Computed values

initially bare TiN(100), after adding 8.4 O per nm², one impact of a neutral 25 eV Ar atom, incident along the normal, aimed at a point 0.1 Å from the highest Ti atom, on a line that passes 0.10 Å from Ti at the top and 1.90 Å from O 0.2 Å above the top, slab at 0 K by r2SCAN meta-GGA (remark: not checked against measurements; one trajectory, not a mean) => energy of the relaxed post-impact slab and all outgoing species at rest, relative to the initial slab plus the isolated projectile 0.97 eV
p(2×2) buckled-dimer model of the bare Si$_{0.5}$Ge$_{0.5}$(100) surface, one impact of a neutral 35 eV Ar atom, incident along the normal, on a line that passes 0.80 Å from Ge at the top and 1.81 Å from Ge 1.5 Å below the top, slab at 0 K by RPBE on r²SCAN geometries (remark: not checked against measurements; not converged with the k-mesh; one trajectory, not a mean) => energy of the relaxed post-impact slab and all outgoing species at rest, relative to the initial slab plus the isolated projectile 3.23 eV
amorphous SiO$_2$ with 1.4 free OH groups per nm², one impact of a neutral 25 eV Kr atom, incident along the normal, on a line that passes 0.34 Å from O 0.6 Å below the top and 1.46 Å from Si 1.2 Å below the top, slab at 0 K by r²SCAN+rVV10 on r²SCAN geometries (remark: not checked against measurements; a longer run might end differently; one trajectory, not a mean; a learned potential made the glass; too near zero to tell its sign) => lasting ΔE: relaxed slab with Kr and whatever it lost, at rest, minus pristine slab and free Kr -0.23 eV
clean (0001) surface of ruthenium, one impact of a neutral 75 eV Ar atom, incident along the normal, aimed at a point 0.1 Å from the middle of the widest gap between the top atoms, on a line that passes 1.46 Å from Ru at the top and 1.58 Å from Ru at the top, slab at 0 K by r2SCAN meta-GGA (remark: not checked against measurements; a longer run might end differently; not converged with the k-mesh; one trajectory, not a mean) => energy of the relaxed post-impact slab and all outgoing species at rest, relative to the initial slab plus the isolated projectile 3.58 eV
bare MgO(100), one impact of a neutral 50 eV Ar atom, incident along the normal, on a line that passes 0.62 Å from O at the top and 1.48 Å from Mg at the top, slab at 0 K by RPBE on r²SCAN geometries (remark: not checked against measurements; one trajectory, not a mean) => energy of the relaxed post-impact slab and all outgoing species at rest, relative to the initial slab plus the isolated projectile 11.10 eV
Si(100)-(2×1), with one F on each dimer atom, one impact of a neutral 25 eV Ne atom, incident along the normal, on a line that passes 1.31 Å from Si 2.5 Å below the top and 0.63 Å from Si 3.9 Å below the top, slab at 0 K by PBEsol on r²SCAN geometries (remark: not checked against measurements; not converged with the k-mesh; one trajectory, not a mean) => lasting ΔE: relaxed slab with Ne and whatever it lost, at rest, minus pristine slab and free Ne 6.31 eV
initially bare monoclinic HfO2(-111), after adding 10.7 HF per nm², one impact of a neutral 25 eV Ar atom, incident along the normal, aimed at a point 0.1 Å from the highest Hf atom, on a line that passes 1.08 Å from F 1.5 Å above the top and 1.79 Å from F 0.9 Å above the top, slab at 0 K by RPBE on r²SCAN geometries (remark: not checked against measurements; a longer run might end differently; one trajectory, not a mean) => energy of the relaxed post-impact slab and all outgoing species at rest, relative to the initial slab plus the isolated projectile 2.50 eV
clean (100) surface of copper, one impact of a neutral 25 eV Ar atom, incident along the normal, aimed at a point 0.1 Å from the highest Cu atom, on a line that passes 0.10 Å from Cu at the top and 1.69 Å from Cu 1.8 Å below the top, slab at 0 K by PBEsol on r²SCAN geometries (remark: not checked against measurements; one trajectory, not a mean; too near zero to tell its sign) => energy of the relaxed post-impact slab and all outgoing species at rest, relative to the initial slab plus the isolated projectile 0.17 eV
GaN(0001) with 75% of a monolayer of Cl, counted per top Ga atom, one impact of a neutral 25 eV Ar atom, incident along the normal, aimed at a point 0.1 Å from the highest Ga atom, on a line that passes 1.78 Å from Cl 1.8 Å above the top and 1.85 Å from Cl 1.8 Å above the top, slab at 0 K by RPBE on r²SCAN geometries (remark: not checked against measurements; one trajectory, not a mean) => energy of the relaxed post-impact slab and all outgoing species at rest, relative to the initial slab plus the isolated projectile 2.56 eV
clean (111) surface of aluminum, one impact of a neutral 25 eV Ar atom, incident along the normal, aimed at a point 0.1 Å from the highest Al atom, on a line that passes 0.10 Å from Al at the top and 1.54 Å from Al 2.5 Å below the top, slab at 0 K by PBEsol on r²SCAN geometries (remark: not checked against measurements; one trajectory, not a mean) => energy of the relaxed post-impact slab and all outgoing species at rest, relative to the initial slab plus the isolated projectile 2.66 eV
amorphous Si$_3$N$_4$ with NH$_2$ and NH (rearranged configuration), one impact of a neutral 25 eV O atom, incident along the normal, on a line that passes 1.12 Å from N 4.2 Å below the top and 0.41 Å from Si 5.2 Å below the top, slab at 0 K by RPBE on r²SCAN geometries (remark: not checked against measurements; one trajectory, not a mean; a learned potential made the glass) => lasting ΔE: relaxed slab with O and whatever it lost, at rest, minus pristine slab and free O -1.38 eV